Relaxed structures from a DFT study of Hf(N(CH3)2)2CpN adsorbed on Hf/N-terminated HfN(100)

They can include metastable forms and reference structures, such as a clean host or a free molecule. Learned potentials proposed many of the starting structures, and made any amorphous part.

A slab (C9H17Hf61N63), relaxed in rev-vdW-DF2 with the first 60 atoms held:
150
Lattice="13.205 0 0 -6.2141 11.6514 0 0 0 25" pbc="T T F"
N 0.01 0 6
Hf 8.166 0.388 6
N 3.117 0.777 6
Hf 11.273 1.165 6
N 6.224 1.554 6
Hf 1.175 1.942 6
N 9.331 2.33 6
Hf 4.282 2.719 6
N -0.767 3.107 6
Hf 7.389 3.495 6
N 2.34 3.884 6
Hf 10.496 4.272 6
N 5.447 4.661 6
Hf 0.398 5.049 6
N 8.554 5.437 6
Hf 3.505 5.826 6
N -1.544 6.214 6
Hf 6.613 6.603 6
N 1.563 6.991 6
Hf -3.485 7.379 6
N 4.671 7.768 6
Hf -0.378 8.156 6
N 7.778 8.544 6
Hf 2.729 8.933 6
N -2.32 9.321 6
Hf 5.836 9.71 6
N 0.787 10.098 6
Hf -4.262 10.486 6
N 3.894 10.875 6
Hf -1.155 11.263 6
Hf 0.01 0 8.265
N 8.166 0.388 8.265
Hf 3.117 0.777 8.265
N 11.273 1.165 8.265
Hf 6.224 1.554 8.265
N 1.175 1.942 8.265
Hf 9.331 2.33 8.265
N 4.282 2.719 8.265
Hf -0.767 3.107 8.265
N 7.389 3.495 8.265
Hf 2.34 3.884 8.265
N 10.496 4.272 8.265
Hf 5.447 4.661 8.265
N 0.398 5.049 8.265
Hf 8.554 5.437 8.265
N 3.505 5.826 8.265
Hf -1.544 6.214 8.265
N 6.613 6.603 8.265
Hf 1.563 6.991 8.265
N -3.485 7.379 8.265
Hf 4.671 7.768 8.265
N -0.378 8.156 8.265
Hf 7.778 8.544 8.265
N 2.729 8.933 8.265
Hf -2.32 9.321 8.265
N 5.836 9.71 8.265
Hf 0.787 10.098 8.265
N -4.262 10.486 8.265
Hf 3.894 10.875 8.265
N -1.155 11.263 8.265
Hf 8.125 0.385 10.546
Hf 11.273 1.167 10.53
Hf 1.199 1.935 10.538
Hf 4.291 2.681 10.509
Hf 7.369 3.47 10.534
Hf 10.489 4.262 10.532
Hf 0.389 5.049 10.521
Hf 3.505 5.839 10.517
Hf 6.62 6.613 10.521
Hf -3.483 7.387 10.522
Hf -0.382 8.168 10.532
Hf 2.722 8.943 10.52
Hf 5.843 9.719 10.534
Hf -4.225 10.505 10.545
N 0.024 0.005 10.578
N 3.134 0.778 10.641
N 6.207 1.542 10.643
N 9.318 2.317 10.577
N -0.76 3.102 10.563
N 2.345 3.888 10.563
N 5.442 4.662 10.564
N 8.546 5.431 10.565
N -1.549 6.215 10.557
N 1.559 6.996 10.557
N 4.673 7.778 10.557
N 7.793 8.559 10.555
N -2.317 9.314 10.569
N 0.79 10.088 10.57
N 3.884 10.88 10.56
Hf -1.151 11.251 10.576
Hf 0.019 0.009 12.724
Hf 9.323 2.331 12.724
N 4.245 2.874 12.659
Hf -0.774 3.109 12.715
Hf 2.328 3.909 12.702
Hf 5.444 4.699 12.704
Hf 8.549 5.431 12.707
Hf -1.549 6.178 12.699
Hf 1.571 6.976 12.697
Hf 4.683 7.783 12.703
Hf 7.756 8.543 12.706
Hf 3.921 10.88 12.708
N 8.155 0.4 12.805
N 3.509 5.843 12.845
N -3.504 7.356 12.818
N -0.374 8.115 12.819
N 2.752 8.924 12.823
Hf -2.348 9.271 12.844
Hf 0.833 10.074 12.844
N -4.256 10.508 12.802
N -1.106 11.06 12.781
N 11.271 1.17 12.862
N 1.203 1.952 12.867
N 7.357 3.483 12.86
N 10.483 4.26 12.863
N 0.393 5.052 12.864
N 6.621 6.605 12.859
N 5.85 9.724 12.872
Hf 3.201 0.834 12.96
Hf 6.121 1.562 12.96
N 4.671 1.148 14.534
H -4.606 8.77 15.23
N -2.538 9.317 15.162
N 0.973 10.196 15.163
H 3.054 10.692 15.239
H 8.151 0.44 15.349
H -1.185 7.673 15.284
H 0.563 8.106 15.279
H -4.283 10.531 15.342
Hf -1.117 11.093 15.445
H -2.903 7.246 15.478
H 2.276 8.547 15.485
C -3.908 9.544 15.641
C 2.071 11.044 15.648
C -2.135 8.009 15.717
C 1.236 8.853 15.718
H -3.976 9.448 16.741
H 2.171 10.991 16.748
H -2.023 8.031 16.817
H 1.12 8.816 16.817
H 4.429 2.118 16.953
C 4.676 1.123 17.308
H 2.678 0.139 17.426
H 6.902 1.189 17.433
C 3.759 0.067 17.517
C 5.98 0.619 17.52
C -1.715 10.567 17.92
C -0.35 10.906 17.922
H -2.131 9.601 18.194
H 0.47 10.248 18.198

A slab (C9H17Hf61N63), relaxed in rev-vdW-DF2 with the first 60 atoms held:
150
Lattice="13.205 0 0 -6.2141 11.6514 0 0 0 25" pbc="T T F"
N 0.01 0 6
Hf 8.166 0.388 6
N 3.117 0.777 6
Hf 11.273 1.165 6
N 6.224 1.554 6
Hf 1.175 1.942 6
N 9.331 2.33 6
Hf 4.282 2.719 6
N -0.767 3.107 6
Hf 7.389 3.495 6
N 2.34 3.884 6
Hf 10.496 4.272 6
N 5.447 4.661 6
Hf 0.398 5.049 6
N 8.554 5.437 6
Hf 3.505 5.826 6
N -1.544 6.214 6
Hf 6.613 6.603 6
N 1.563 6.991 6
Hf -3.485 7.379 6
N 4.671 7.768 6
Hf -0.378 8.156 6
N 7.778 8.544 6
Hf 2.729 8.933 6
N -2.32 9.321 6
Hf 5.836 9.71 6
N 0.787 10.098 6
Hf -4.262 10.486 6
N 3.894 10.875 6
Hf -1.155 11.263 6
Hf 0.01 0 8.265
N 8.166 0.388 8.265
Hf 3.117 0.777 8.265
N 11.273 1.165 8.265
Hf 6.224 1.554 8.265
N 1.175 1.942 8.265
Hf 9.331 2.33 8.265
N 4.282 2.719 8.265
Hf -0.767 3.107 8.265
N 7.389 3.495 8.265
Hf 2.34 3.884 8.265
N 10.496 4.272 8.265
Hf 5.447 4.661 8.265
N 0.398 5.049 8.265
Hf 8.554 5.437 8.265
N 3.505 5.826 8.265
Hf -1.544 6.214 8.265
N 6.613 6.603 8.265
Hf 1.563 6.991 8.265
N -3.485 7.379 8.265
Hf 4.671 7.768 8.265
N -0.378 8.156 8.265
Hf 7.778 8.544 8.265
N 2.729 8.933 8.265
Hf -2.32 9.321 8.265
N 5.836 9.71 8.265
Hf 0.787 10.098 8.265
N -4.262 10.486 8.265
Hf 3.894 10.875 8.265
N -1.155 11.263 8.265
Hf 8.182 0.416 10.521
Hf 11.252 1.203 10.525
Hf 1.159 1.952 10.523
Hf 4.282 2.721 10.531
Hf 7.433 3.495 10.525
Hf 0.382 5.037 10.531
Hf 3.505 5.826 10.532
Hf 6.629 6.593 10.523
Hf -3.488 7.359 10.531
Hf -0.383 8.149 10.532
Hf 2.728 8.931 10.522
Hf 5.838 9.711 10.531
Hf -4.261 10.486 10.532
Hf -1.157 11.262 10.522
N 0 0.01 10.574
N 3.11 0.781 10.563
N 6.233 1.561 10.573
N 9.331 2.33 10.589
N -0.771 3.106 10.569
N 2.336 3.884 10.557
Hf 10.489 4.26 10.584
N 5.461 4.656 10.574
N 8.555 5.433 10.569
N -1.55 6.204 10.607
N 1.557 6.985 10.563
N 4.678 7.764 10.563
N 7.78 8.541 10.557
N -2.323 9.313 10.563
N 0.793 10.109 10.574
N 3.897 10.886 10.573
Hf 3.12 0.776 12.708
Hf 6.205 1.546 12.709
Hf 2.348 3.886 12.71
Hf 5.436 4.664 12.716
Hf 1.58 6.995 12.714
Hf 4.668 7.77 12.708
Hf 7.775 8.552 12.71
Hf -2.324 9.338 12.714
Hf 0.779 10.085 12.713
Hf 3.896 10.854 12.709
Hf -6.196 11.643 12.716
N 8.154 0.369 12.8
N 11.27 1.147 12.769
N 1.183 1.937 12.797
N 7.374 3.484 12.769
N 0.413 5.058 12.813
Hf -1.513 6.266 12.775
N 6.605 6.607 12.797
N -3.485 7.396 12.813
N 4.287 2.717 12.865
Hf -0.751 3.112 12.851
Hf 8.551 5.454 12.851
N 3.51 5.83 12.868
N -0.373 8.165 12.862
N 2.728 8.938 12.858
N 5.832 9.713 12.865
N -4.261 10.492 12.868
N -1.15 11.265 12.858
N 10.505 4.287 12.995
Hf 9.313 2.3 13.134
H 0.134 1.002 15.109
N 9.437 2.506 15.096
N -0.675 2.99 15.099
H 6.274 5.241 15.11
N 8.408 5.463 15.099
H 1.463 3.107 15.152
H 7.505 7.404 15.153
H 11.536 1.135 15.339
H 7.239 3.712 15.339
H 0.595 4.674 15.358
H -3.909 7.376 15.359
Hf 10.401 4.114 15.471
C -0.703 1.597 15.568
C 0.563 3.603 15.598
C 7.193 4.783 15.569
C 8.366 6.843 15.599
H -0.53 1.52 16.657
H 0.679 3.482 16.691
H 7.043 4.899 16.658
H 8.206 6.888 16.692
H -0.399 5.523 17.366
H -2.692 6.899 17.366
C -1.388 5.105 17.529
C -2.595 5.829 17.53
C -1.697 3.742 17.792
C 9.553 4.914 17.792
H -0.982 2.935 17.911
H 8.505 5.165 17.912
C 10.11 3.626 17.966
H 9.562 2.712 18.176

A slab (C9H17Hf61N63), relaxed in rev-vdW-DF2 with the first 60 atoms held:
150
Lattice="13.205 0 0 -6.2141 11.6514 0 0 0 25" pbc="T T F"
N 0.01 0 6
Hf 8.166 0.388 6
N 3.117 0.777 6
Hf 11.273 1.165 6
N 6.224 1.554 6
Hf 1.175 1.942 6
N 9.331 2.33 6
Hf 4.282 2.719 6
N -0.767 3.107 6
Hf 7.389 3.495 6
N 2.34 3.884 6
Hf 10.496 4.272 6
N 5.447 4.661 6
Hf 0.398 5.049 6
N 8.554 5.437 6
Hf 3.505 5.826 6
N -1.544 6.214 6
Hf 6.613 6.603 6
N 1.563 6.991 6
Hf -3.485 7.379 6
N 4.671 7.768 6
Hf -0.378 8.156 6
N 7.778 8.544 6
Hf 2.729 8.933 6
N -2.32 9.321 6
Hf 5.836 9.71 6
N 0.787 10.098 6
Hf -4.262 10.486 6
N 3.894 10.875 6
Hf -1.155 11.263 6
Hf 0.01 0 8.265
N 8.166 0.388 8.265
Hf 3.117 0.777 8.265
N 11.273 1.165 8.265
Hf 6.224 1.554 8.265
N 1.175 1.942 8.265
Hf 9.331 2.33 8.265
N 4.282 2.719 8.265
Hf -0.767 3.107 8.265
N 7.389 3.495 8.265
Hf 2.34 3.884 8.265
N 10.496 4.272 8.265
Hf 5.447 4.661 8.265
N 0.398 5.049 8.265
Hf 8.554 5.437 8.265
N 3.505 5.826 8.265
Hf -1.544 6.214 8.265
N 6.613 6.603 8.265
Hf 1.563 6.991 8.265
N -3.485 7.379 8.265
Hf 4.671 7.768 8.265
N -0.378 8.156 8.265
Hf 7.778 8.544 8.265
N 2.729 8.933 8.265
Hf -2.32 9.321 8.265
N 5.836 9.71 8.265
Hf 0.787 10.098 8.265
N -4.262 10.486 8.265
Hf 3.894 10.875 8.265
N -1.155 11.263 8.265
Hf 8.171 0.39 10.531
Hf 11.281 1.183 10.542
Hf 1.158 1.952 10.522
Hf 4.287 2.716 10.531
Hf 7.395 3.492 10.53
Hf 0.389 5.075 10.536
Hf 3.475 5.843 10.522
Hf 6.609 6.601 10.531
Hf -3.473 7.371 10.522
Hf -0.356 8.125 10.528
Hf 2.712 8.901 10.532
Hf 5.829 9.711 10.527
Hf -4.263 10.487 10.53
Hf -1.153 11.26 10.53
N 0.008 0.005 10.564
N 3.11 0.779 10.557
N 6.231 1.55 10.561
N 9.339 2.337 10.569
N -0.758 3.12 10.613
N 2.336 3.89 10.557
Hf 10.52 4.276 10.552
N 5.438 4.665 10.574
N 8.56 5.435 10.559
N -1.543 6.218 10.573
N 1.56 6.985 10.59
N 4.664 7.765 10.574
N 7.779 8.541 10.56
N -2.31 9.312 10.56
N 0.786 10.087 10.576
N 3.888 10.87 10.582
Hf 3.128 0.769 12.703
Hf 6.221 1.553 12.72
Hf 9.327 2.329 12.721
Hf 2.365 3.863 12.693
Hf 5.457 4.652 12.715
Hf 8.541 5.436 12.708
Hf 4.675 7.768 12.718
Hf 7.771 8.545 12.706
Hf -2.334 9.337 12.705
Hf 0.789 10.106 12.713
Hf 3.9 10.881 12.721
Hf -6.201 11.639 12.711
N 1.186 1.939 12.781
N 0.403 5.038 12.754
N 3.51 5.823 12.803
Hf -1.584 6.237 12.82
N -3.506 7.39 12.79
N -0.371 8.163 12.782
N 2.726 8.925 12.826
N 8.171 0.382 12.86
N 11.281 1.172 12.859
N 4.283 2.716 12.869
Hf -0.74 3.129 12.89
N 7.388 3.493 12.865
N 10.496 4.274 12.874
N 6.604 6.6 12.862
N 5.827 9.708 12.861
N -4.265 10.485 12.866
N -1.149 11.256 12.866
Hf 1.548 6.947 13.197
H -2.747 8.506 14.97
N 1.31 6.608 15.124
H 1.234 1.774 15.203
H 1.948 3.414 15.228
H 9.223 6.431 15.181
N -1.853 6.581 15.221
H -0.937 8.492 15.229
N -0.198 3.379 15.277
H 10.088 4.895 15.513
C -1.89 8.022 15.507
H 11.993 1.517 15.588
C 1.113 2.792 15.618
H 10.97 2.961 15.75
C -3.106 5.978 15.702
C -1.228 2.563 15.956
Hf -0.056 5.565 15.957
H -2.087 8.233 16.573
H 1.27 2.73 16.709
H -3.266 6.152 16.783
H -1.09 2.53 17.052
H 0.989 7.743 17.893
H 2.308 5.404 18.006
C 1.233 5.533 18.114
C 0.538 6.77 18.064
C -0.844 6.494 18.226
C 0.275 4.505 18.326
H -1.639 7.233 18.265
H 0.492 3.448 18.448
C -1.007 5.096 18.395
H -1.95 4.572 18.54

A slab (C9H17Hf61N63, net moment 0.2 μB), relaxed in rev-vdW-DF2 with the first 60 atoms held:
150
Lattice="13.205 0 0 -6.2141 11.6514 0 0 0 25" pbc="T T F"
N 0.01 0 6
Hf 8.166 0.388 6
N 3.117 0.777 6
Hf 11.273 1.165 6
N 6.224 1.554 6
Hf 1.175 1.942 6
N 9.331 2.33 6
Hf 4.282 2.719 6
N -0.767 3.107 6
Hf 7.389 3.495 6
N 2.34 3.884 6
Hf 10.496 4.272 6
N 5.447 4.661 6
Hf 0.398 5.049 6
N 8.554 5.437 6
Hf 3.505 5.826 6
N -1.544 6.214 6
Hf 6.613 6.603 6
N 1.563 6.991 6
Hf -3.485 7.379 6
N 4.671 7.768 6
Hf -0.378 8.156 6
N 7.778 8.544 6
Hf 2.729 8.933 6
N -2.32 9.321 6
Hf 5.836 9.71 6
N 0.787 10.098 6
Hf -4.262 10.486 6
N 3.894 10.875 6
Hf -1.155 11.263 6
Hf 0.01 0 8.265
N 8.166 0.388 8.265
Hf 3.117 0.777 8.265
N 11.273 1.165 8.265
Hf 6.224 1.554 8.265
N 1.175 1.942 8.265
Hf 9.331 2.33 8.265
N 4.282 2.719 8.265
Hf -0.767 3.107 8.265
N 7.389 3.495 8.265
Hf 2.34 3.884 8.265
N 10.496 4.272 8.265
Hf 5.447 4.661 8.265
N 0.398 5.049 8.265
Hf 8.554 5.437 8.265
N 3.505 5.826 8.265
Hf -1.544 6.214 8.265
N 6.613 6.603 8.265
Hf 1.563 6.991 8.265
N -3.485 7.379 8.265
Hf 4.671 7.768 8.265
N -0.378 8.156 8.265
Hf 7.778 8.544 8.265
N 2.729 8.933 8.265
Hf -2.32 9.321 8.265
N 5.836 9.71 8.265
Hf 0.787 10.098 8.265
N -4.262 10.486 8.265
Hf 3.894 10.875 8.265
N -1.155 11.263 8.265
Hf 8.151 0.363 10.516
Hf 11.277 1.165 10.524
Hf 1.173 1.942 10.532
Hf 4.279 2.72 10.532
Hf 7.388 3.499 10.524
Hf 10.5 4.278 10.529
Hf 0.403 5.068 10.529
Hf 3.489 5.833 10.529
Hf 6.614 6.601 10.532
Hf -3.471 7.392 10.529
Hf 2.689 8.932 10.524
Hf 5.838 9.707 10.532
Hf -4.247 10.475 10.53
Hf -1.137 11.228 10.524
N 3.127 0.767 10.574
N 6.221 1.543 10.573
N 9.325 2.32 10.571
N -0.764 3.116 10.562
N 2.337 3.887 10.557
N 5.44 4.665 10.563
N 8.561 5.444 10.562
N -1.537 6.226 10.601
N 1.559 6.996 10.583
N 4.657 7.771 10.574
Hf -0.369 8.171 10.559
N 7.782 8.543 10.557
N -2.314 9.32 10.584
N 0.787 10.098 10.589
N 3.886 10.867 10.573
N -6.197 11.647 10.563
Hf 0.008 0 12.711
Hf 3.107 0.784 12.713
Hf 6.221 1.576 12.71
Hf 9.339 2.343 12.711
Hf -0.766 3.091 12.713
Hf 2.339 3.878 12.712
Hf 5.448 4.658 12.711
Hf 8.54 5.431 12.713
Hf 4.682 7.763 12.713
Hf 7.773 8.54 12.712
Hf 3.916 10.883 12.709
N 8.181 0.413 12.784
N 0.393 5.039 12.803
N 3.504 5.825 12.822
Hf -1.569 6.172 12.76
N -3.492 7.37 12.802
N 2.746 8.937 12.777
N -4.262 10.485 12.822
N -1.16 11.28 12.778
N 11.268 1.164 12.861
N 1.173 1.937 12.869
N 4.283 2.714 12.866
N 7.39 3.49 12.861
N 10.492 4.265 12.857
N 6.61 6.598 12.868
Hf 1.556 6.983 12.864
N -0.383 8.148 12.926
Hf -2.324 9.311 12.864
N 5.831 9.708 12.866
Hf 0.81 10.137 13.095
H -4.46 8.886 15.148
N 0.74 10.023 15.06
H 2.201 4.907 15.155
H 3.698 6.901 15.224
N 1.557 6.955 15.166
N -2.351 9.291 15.167
H -3.413 11.15 15.232
H 0.441 5.159 15.406
H -3.404 7.457 15.407
H 2.947 8.544 15.387
H -1.61 11.267 15.395
C 1.434 5.569 15.636
C -3.514 8.526 15.634
C 2.849 7.483 15.654
Hf -0.181 8.483 15.674
C -2.498 10.677 15.66
H 1.617 5.471 16.72
H -3.692 8.644 16.717
H 2.946 7.391 16.751
H -2.624 10.714 16.757
H 1.901 9.391 17.846
C 0.911 8.948 17.912
C -0.313 9.66 17.913
H -0.417 10.74 17.852
C -0.801 7.414 18.032
C 0.607 7.568 17.992
C -1.363 8.713 17.995
H -1.347 6.475 18.101
H 1.332 6.765 18.06
H -2.419 8.947 18.066
